Computed values

[DFT-PBEsol] Ru₆Nb₇B₈ (space group P6/m): density of states within about 0.4 eV of the Fermi level = 0.391 states/eV per atom
[PET-OMAD-S (machine-learned potential)] Au₂Ni₁₀SrB₆ (space group P1), dopants on nearby sites: interaction energy of the pair (negative for attraction) = 0.037 eV
[vdW-DF2] Cu11Sb3 (space group Pm), neutral Sb-on-Cu antisite (site 1 of 11), 28-atom cell: density of states within about 0.4 eV of the Fermi level = 0.239 states/eV per atom
[SCAN+rVV10] Zn₇BeTe₈ (space group Amm2), Sb_Te (site 3 of 4), doped with 6.25% antimony: calculated widest gap near the Fermi level = 1.513 eV, calculated gap between filled and empty levels = 0.000 eV
[r2SCAN+SOC] La₂MgCa (space group P4/mmm), Ta_Ca, 1 of 8 replaced: density of states within about 0.4 eV of the Fermi level = 1.182 states/eV per atom
[N12] Zn₃Cd₂Mg₃Se₈ (space group Pm), Sb_Se (site 7 of 8), 1 of 16 replaced (remark: doubtful: the moment doesn't fit the electron count, so bands are partly filled on this k-mesh): net spin moment of the cell = 0.779 μB, largest spin moment on one atom = 0.184 μB
[EAM (force field)] Ag₃Cu₉Ti₄ (space group Pm3̄m) (remark: doubtful: the cell and its end members may not have kept one structure): energy of mixing from TiCu3 and TiAg3 in the Fm-3m structure = 2.386 meV/atom
[DFT-r2SCAN] Sn₂Pb₆Te₃SSe₄ (space group Cm): density = 7.436 g/cm³, mean distance to the nearest neighbour = 2.971 Å, lattice constant a = 28.94 Å, lattice constant b = 4.423 Å, lattice constant c = 7.744 Å, β of the conventional cell = 94.93 °
[r2SCAN+SOC] Sn₄AgPd₂ (space group R3̄m), Sb_Sn (10-fold site), 1 of 16 replaced: density of states within about 0.4 eV of the Fermi level = 0.364 states/eV per atom
[DFT-HSE06] Pt₅Fe(110) surface (space group P4/mmm), d_slab = 3.9 Å: magnetic moment = 0.9 μB/atom
[TPSSh] SnAgYTe₃ (space group P2₁/m): calculated widest gap near the Fermi level = 1.367 eV, calculated gap between filled and empty levels = 1.367 eV
[DFT-HSE06] Ni₂Fe₂Mn(0001) surface (space group R3̄m), d_slab = 4.0 Å (remark: doubtful: the cells may be in different spin or electronic states, so their differences needn't come from the stated change): density of states within about 0.2 eV of the Fermi level = 0.322 states/eV per atom, spin polarisation near the Fermi level = -0.24 %
[DFT-r2SCAN] Ir₂BaAs₂ (space group I4/mmm): volume = 22 Å³/atom
[DFT-r2SCAN] Ag2ZnGeTe4 (space group I-4), V substituting for Ge, 1 in 4: net spin moment of the cell = 1 μB, largest spin moment on one atom = 1.718 μB
[DFT-PBEsol] cotunnite-type manganese(II) fluoride(001) surface (space group Pnma), d_slab = 10.3 Å (remark: not the ground state): magnetic moment = 1.7 μB/atom
[DFT-r2SCAN] TiMo2SiC4 (space group P3m1), neutral Ti vacancy, 32-atom cell, from the pure elements: formation energy = 5.7 eV
[DFT-HSE06] CrAsTe (space group Pca21), (100) surface, 9.4 Å film: electron affinity = 4.8 eV
[r2SCAN-L] CaCuSb (space group P63/mmc): density of states within about 0.4 eV of the Fermi level = 0.155 states/eV per atom
[r2SCAN+rVV10] RuIrO4 (space group I41md), (110) surface, 8.9 Å film: surface energy = 2.5 J/m2
[DFT-r2SCAN] FePt3Ga (space group C2/c), (010) surface, 14.5 Å film: density of states within about 0.2 eV of the Fermi level = 0.582 states/eV per atom, spin polarisation near the Fermi level = -42.84 %, largest spin moment on one atom = 3.448 μB
[DFT-r2SCAN] Ca4Ag4BiSb3 (space group Pm): formation energy = -0.8 eV/atom
[HSE03] MoCo2Cu (space group I4/mmm): calculated band gap = 0.0 eV
[vdW-DF-cx] Ir₃Ca₅O₁₂ (space group P6̄2m), Mn_Ir, 1 of 6 replaced (remark: doubtful: it includes the strain energy of another functional's geometry): substitution energy = -2.6 eV
[DFT-PBEsol] Ga₈P₅Sb₃ (space group R3), Sb_Ga[0] (next to 4 P), 32-atom cell, μi = μi(pure element): formation energy = 0.7 eV